First-principles data

Compound & Symmetry & System & Method & Remark & Result \\
\hline
the gas-phase dissociative electron attachment e⁻ + H3PO3 → HOPHO + OH⁻ & - & parent molecule: phosphonic acid & B2GP-PLYP-D3(BJ)//ωB97X-D3(BJ) & not checked against measurements & thermochemical threshold energy at 0 K 3.26 eV \\
Au on Mo's site in free-standing monolayer 2H-MoTe2 & - & - & dielectric-dependent range-separated hybrid r2SCAN & such values missed their lab check & transition level above valence band (+2/+1) -0.08 eV; transition level below conduction band (+2/+1) 1.99 eV; transition level relative to the vacuum level (+2/+1) -5.48 eV; transition level above valence band (+1/0) 0.47 eV; transition level below conduction band (+1/0) 1.43 eV; transition level relative to the vacuum level (+1/0) -4.93 eV \\
Mo(110) (clean surface) & - & MoCl5 adsorbed on a full inhibitor layer of butanethiol (bound by BuSH → C4H9S* + ½ H2; 5.9 per nm²), slab cell with a surface area of 1.54 nm² & r2SCAN+rVV10 & not checked against measurements; it binds more strongly between the inhibitors; the adsorbed precursor is ionized, so this holds only at about one per cell & molecular adsorption energy (negative if bound) -1.75 eV \\
Ca-substituted wurtzite ZnO (16.7% cation-site substitution) & - & zero pressure, one Zn$_{40}$Ca$_{8}$O$_{48}$ SQS & DFT-LDA & the same calculation in HSE06 missed its lab check & calculated band gap (counting any defect levels) 1.31 eV \\
hydroxylated (111)-oriented slab of bixbyite Y$_{2}$O$_{3}$ with 3.1 bridged OH groups per nm² & - & surface Y atom (bonded to 5 O, and to 2 C of the adsorbate; 1.6 Å below the adsorbate-free surface's top heavy atom) beside the adsorbed product of the step OH* + aniline → NHPh* + H2O, 0.52 nm⁻² coverage & PBEsol ΔSCF on r2SCAN+rVV10 geometries & its lab check passed, but had no case like this; the product may have lower forms; less sure for a transition metal in a compound & core-level Y 3d5/2 binding-energy shift (relative to the substrate's own line) 0.17 eV \\
Si(111):Cl (one Cl atop each top-layer Si atom) at an added Cl coverage of 6.9 per nm² & - & A = 1.15 nm² per surface cell & r2SCAN+rVV10 & a rebuilt layer, which a real surface needn't reach; from a provisional projection & mean ICOHP of the intact back bonds to Si before the modification (surface Si bonded to 1 Cl of the added atoms) -5.51 eV; mean ICOHP of the intact back bonds to Si after the modification (surface Si bonded to 1 Cl of the added atoms) -5.65 eV \\
orthorhombic TiSi$_{2}$ & Fddd & In diffusing by the vacancy mechanism, on the Si sublattice, in a pair with one Si vacancy, cell setting with a < b < c & RPBE on r2SCAN geometries & not checked against measurements; activation energies built on it missed their lab check & migration barrier (within the (001) plane) 0.91 eV; upper bound on the migration barrier (in all three dimensions) 1.05 eV; top of the highest hop in which the guest moves (above the lowest guest-vacancy pair) 0.84 eV \\
reactant complex of the gas-phase reaction Hf(CH3)2Cp2 + SiF(OH)(OSiH3)2 → Hf(OSiF(OSiH3)2)(CH3)2Cp + CpH & - & singlet; second reactant: a molecular model of a silanol beside a fluoride; surface modeled: silica & PW6B95-D3(BJ)//ωB97X-D3(BJ) & not checked against measurements & enthalpy at 298 K relative to the separated reactants -30.6 kJ/mol \\
gaseous Rh(iPr-amd)⁺ & - & cation of: (N,N'-diisopropylacetamidinato)rhodium & ωB97M-V//ωB97X-D3(BJ) & - & ground-state spin multiplicity 2 \\
reaction C$_{3}$F$_{6}$(g) + e⁻ → C$_{2}$F$_{3}$⁻(g) + CF$_{3}$(g) & - & parent molecule: hexafluoropropene & CCSD(T)//ωB97X-D3(BJ) & not checked against measurements & thermochemical threshold energy at 0 K 2.34 eV \\
gas-phase reaction of Ir(NO) with a free electron to produce Ir and the NO⁻ anion & - & - & PBE0-D3(BJ)//ωB97X-D3(BJ) & not checked against measurements; includes a large, rough spin-orbit shift & thermochemical threshold energy at 0 K 2.46 eV \\
β-Si$_{3}$N$_{4}$(0001) slab terminated by 6.0 NH$_{2}$ and 6.0 NH per square nanometer of surface & - & Si atom (in Cl2HSi; bonded to H and 2 Cl, and to N of the surface) of the adsorbed product of the step N-H* + SiHCl3 → N-SiHCl2* + HCl, 0.67 nm⁻² coverage & PBEsol ΔSCF on r2SCAN+rVV10 geometries & not checked against measurements; the product may have lower forms & core-level Si 2p3/2 binding-energy shift (relative to Si bonded to H and 3 Cl in gaseous SiHCl3) -2.90 eV \\
self-trapped holes (a peroxide at charge +2) in amorphous In-Ga oxide (In:Ga = 3:1) & - & on atoms within a few Å of an O site at the top of the valence band, originally bonded to In at 2.03 Å, In at 2.05 Å, In at 2.21 Å, Fermi level at the conduction band minimum, against the perfect film & HSE06 (relaxed in HSE06) & a learned potential made the glass; not checked against measurements, and a related check on crystals missed; one site in one model; a lower form of another sort isn't counted & formation energy (charge +1) 1.67 eV \\
a Si dangling bond (backed by three N) near the interface of Si3N4 on the polar faces of Al0.25Ga0.75N & - & 5.1 Å into the amorphous Si3N4 from interface 2, the N face, (000-1), of Al0.25Ga0.75N against Si3N4 & HSE & one site in one model; this method missed its lab check & vertical level above valence band of Al0.25Ga0.75N (charge +1 to 0) 3.44 eV; relaxation energy after the vertical transition (charge +1 to 0) 1.60 eV; vertical level above valence band of Al0.25Ga0.75N (charge 0 to +1) 0.74 eV; relaxation energy after the vertical transition (charge 0 to +1) 1.11 eV; mass-weighted displacement ΔQ between the charge states (+1/0) 2.4 amu^½ Å \\
amorphous indium-gallium oxide (1:1 In:Ga) & - & O atom (bonded to 4 In; 3.72 Å from the defect) (the higher in coupling of 2 such) at interstitial H (charge -1; as a hydroxyl; nearest metals In at 2.7 Å, In at 2.7 Å, Ga at 2.9 Å, In at 3.0 Å and In at 3.0 Å) & r²SCAN & such values missed their lab check; a learned potential made the glass; metals trap two of the electrons, and in HSE06 such forms are almost never as stable as charge +1 & quadrupole coupling C_Q of ¹⁷O -1.15 MHz; field-gradient asymmetry η 0.60 \\
amorphous indium-gallium oxide (2:1 In:Ga) & - & O atom (bonded to 4 In at 2.07 to 2.34 Å), defect-free, melt-quenched sample 2 & r2SCAN with semicore states & such values missed their lab check; a learned potential made the glass & quadrupole coupling C_Q of ¹⁷O 2.48 MHz \\
diamond-cubic Ge & - & O$_{\mathrm{Ge}}$, 1 x 10^20 uncharged defects per cm³, oxygen relaxed away from the ideal site & HSE06 (partly with r2SCAN force constants) + T-matrix and Boltzmann transport & the same calculation in r2SCAN missed its lab check; from a small supercell, whose images affect the defect strongly; rough, as an atom is too loosely held to be harmonic; rough, as it relaxed to another structure than r2SCAN's; that move may be an artifact of one k-point; rough, as its distortion may be an artifact of one k-point & lattice thermal conductivity at 200 K 25.5 W/(m K); lattice thermal conductivity at 400 K 17.2 W/(m K); lattice thermal conductivity at 600 K 13.2 W/(m K) \\
monoclinic Mo$_{3}$Al$_{8}$ & C2/m & Mo_Al–Al_i complex, minimum-energy arrangement from the configurations searched, β (deg) = 101 & r2SCAN + dilute-defect thermodynamics with r2SCAN vibrations & not checked against measurements; uses lower magnetic states in which it wasn't relaxed & log10 of the equilibrium concentration per lattice site at 400 °C (stoichiometric crystal) -39.4; log10 of the equilibrium concentration per lattice site at 400 °C (0.2 at.% excess Al) -47.9; log10 of the equilibrium concentration per lattice site at 400 °C (0.2 at.% excess Mo) -31.5 \\
amorphous InGaZnO4 of low density (5.24 g/cm³) & - & O atom (neighbours Ga at 1.83 Å (which has 4 O), In at 2.18 Å (5 O), In at 2.19 Å (5 O); 2.42 Å from the defect) at interstitial H (charge 0; as H on metal; nearest metals In at 2.3 Å, Ga at 3.1 Å, In at 3.1 Å, Zn at 3.2 Å and In at 3.2 Å) & HSE06 on r2SCAN geometries & a learned potential made the glass; this form is never the stable one in HSE06 & net s spin on the atom (in its PAW sphere) 0.004 electrons; net p spin on the atom (in its PAW sphere) 0.079 electrons \\
an isolated pair of neutral Fe and Lu atoms & - & lowest electronic state found, spin-unrestricted & scalar-relativistic MP2 & less sure, as one determinant describes the pair poorly; unlike r2SCAN's & net number of unpaired spins (1.8 Å apart) 3; net number of unpaired spins (2 Å apart) 3 \\
diamond (C) & - & S$_{\mathrm{C}}$, defect charge +1, spin moment 1 μ$_{B}$, phonon-electron scattering not included & r2SCAN + T-matrix and Boltzmann transport & this method missed its lab check on dopants that give free carriers; leaves out scattering by the defect's spin or reorientation; rough, as it's largely extrapolated to long waves & lattice thermal conductivity at 300 K (1e21 defects/cm³) 202 W/(m K) \\
the gas-phase dissociative electron attachment e⁻ + GeClI → GeCl⁻ + I & - & - & CCSD(T)//ωB97X-D3(BJ) & not checked against measurements & thermochemical threshold energy at 0 K 1.39 eV \\
bare Cu(111) slab & - & O atom (bonded to H and C, and to Cu of the surface) of intact adsorbed iPrOH, 1.14 nm⁻² coverage & PBEsol ΔSCF on r2SCAN+rVV10 geometries & not checked against measurements & core-level O 1s binding-energy shift (relative to O bonded to H and C in gaseous iPrOH, after adding the adsorbate-free surface's work function) -0.97 eV \\
amorphous oxide with a metal composition of In:Ga:Zn = 1:2:1 & - & O atom (neighbours Ga at 1.85 Å (which has 4 O), Ga at 1.87 Å (4 O), Zn at 1.99 Å (3 O); 2.55 Å from the defect) at an O vacancy (charge 0; the missing O was bonded to 1 In, 2 Ga and 1 Zn; nearest metals In at 1.4 Å, Ga at 1.8 Å, Zn at 2.5 Å, Ga at 2.5 Å and Ga at 3.5 Å), broadening of 1 eV, energy axis shifted so the ZnO peak matches experiment & r2SCAN with half a core hole & such values missed their lab check; a learned potential made the glass & onset of the O K-edge absorption (where the cross-section reaches 0.25 Mb) 532.58 eV; centroid of the O K-edge absorption (over 528 to 548 eV) 538.93 eV; peak energy of the O K-edge absorption (1st of 2 peaks) 536.4 eV; peak energy of the O K-edge absorption (2nd of 2 peaks) 542.3 eV \\
amorphous oxide with a metal composition of In:Ga:Zn = 4:2:3 & - & O atom (bonded to 1 Ga and 2 Zn at 1.82 to 1.92 Å), defect-free, melt-quenched sample 3 & r²SCAN & such values missed their lab check; a learned potential made the glass; the sign means little, as η is near 1 & quadrupole coupling C_Q of ¹⁷O -4.66 MHz; field-gradient asymmetry η 0.94 \\
Heusler InAg$_{2}$Li & - & r2SCAN-relaxed structure & PBEsol + Boltzmann transport with a constant mean free path & the same calculation in r2SCAN missed its lab check & ordinary weak-field Hall coefficient at 295 K (negative if electron-like) 0.638 ×10⁻¹⁰ m³/C \\
3C-SiC & F-43m & Sr on Si's site & r²SCAN & this charge state isn't settled & Bader charge of the Sr atom (defect charge +2) 1.40 e \\
Al2O3 & R-3c & (11-20) surface, corundum-type structure, 16.6 Å slab, relaxed in the 1×1 cell, cut between atomic planes 0.54 Å apart, with O outermost on both sides, for the outermost O atom & r²SCAN & - & outward displacement from the bulk site 0.00 Å; lateral displacement from the bulk site 0.00 Å; Bader charge -1.62 e; shortest O-Al distance 1.725 Å \\
CHCC(O)CHC* on Ir(211) & - & - & optB88-vdW//rev-vdW-DF2 & the same calculation in rev-vdW-DF2 missed its lab check & formation energy (against CH4(g), H2O(g) and H2(g)) 5.44 eV \\
Al$_{2}$O$_{3}$ on In$_{3}$GaZn$_{2}$O$_{8}$ (both amorphous) & - & In atom (bonded to 5 O at 2.06 to 2.31 Å and 1 F at 2.27 Å; bonded to the added F; 6.6 Å into the amorphous In3GaZn2O8 from the interface) at an O vacancy with added 2 F (charge 0; 6.6 Å into the amorphous In3GaZn2O8 from the interface) in a stack & r2SCAN ΔSCF on HSE06 geometries & atoms' shifts narrowly missed their lab check; one small model of the interface; includes a wider rearrangement of the stack & core-level In 3d binding-energy shift (relative to the same atom without the defect) 0.41 eV \\
the aqueous conversion of [In(C8H5O4)(OH)(H2O)4]⁺ (octahedral, singlet, ligand bound by 1 carboxyl O, protonated at carboxyl O) to [In(C8H5O4)(OH)(H2O)3]⁺ (octahedral, singlet, ligand bound by 2 carboxyl O, protonated at carboxyl O) & - & balanced by liquid water; ligand, in any protonation state: phthalate & ωB97M-V/SMD//B3LYP-D4 with no outer waters & not checked against measurements & standard Gibbs energy change at 25 °C -2.6 kJ/mol \\
wurtzite Al$_{0.67}$Sc$_{0.33}$N co-doped with Ca (8.33% of cation sites) and Hf (8.33% of cation sites) & - & zero pressure, one Al$_{24}$Sc$_{16}$Hf$_{4}$Ca$_{4}$N$_{48}$ SQS & r²SCAN & - & static permittivity perpendicular to c (at fixed strain) 10.20; static permittivity along c (at fixed strain) 15.55 \\